Calculated properties

r2SCAN predicts that KAuZn [P4/nmm] has a ΔH_f of -0.26 eV/atom.
r2SCAN gives Cs4(N3)3Br [Im-3] a ΔH_f of -0.45 eV/atom.
r2SCAN gives RbGaO2 [P-62c] a mass density of 3.75 g cm⁻³ and a cohesive energy of 4.31 eV/atom.
r2SCAN, of the electrons alone, at long wavelengths predicts that Ra2ZrSe4 [Pbam] has a birefringence magnitude of 0.254 and an optical index n of 2.533.
r2SCAN+D4 predicts that AlPO4 [C222_1] has a net magnetic moment μ of 0.00 μB per atom.
the free ion's multiplets predicts that SmN [Fm-3m] has a free-ion μ_eff of the f ion at 300 K of 1.6 μB.
DD-RSH-CAM with spin-orbit coupling predicts that SnBrF [Pnma] has a computed band gap E_g of 4.46 eV.
r2SCAN with the coupling to phonons predicts that Lu4Se3S [R-3m] has a γ (r2SCAN) of 10.52 mJ/(mol K²).
derived from perturbation theory for the dielectric response (r2SCAN) gives RuPdP4 [P21] a refractive index for light polarised along the slowest principal axis of 5.02 and an average Pd BEC of -2.86 e.
r2SCAN predicts that Dy3Hg3Sn2 [Cmcm] has a mass density of 11.06 g cm⁻³ and a DOS at E_F of 0.437 per eV per atom.
r2SCAN+rVV10 gives Na2IBr [R-3m] a net magnetic moment μ of 0.00 μB per atom.
r2SCAN gives ZnGa2O4 [Imma] a net magnetic moment μ of 0.00 μB per atom.
HSE06 predicts that InGa2Se3 [C2/m] has a computed direct gap E_g^dir of 1.91 eV.
r2SCAN+rVV10 gives KSn2I5 [I4/mcm] a ΔH_f of -0.81 eV/atom.
r2SCAN+rVV10 predicts that CaCuSi [P63/mmc] has an absolute DOS spin polarization at E_F of 49 % and a ferromagnetic stabilization energy relative to the lowest competing magnetic order of 5 meV per magnetic atom.
As measured, HgSe (F-43m) has a formation enthalpy of -57 kJ/mol (α, 298.15 K, evaluated from vapour pressure, emf and solubility data). r2SCAN+rVV10 gives tiemannite (HgSe) a ΔH_f of -0.23 eV/atom.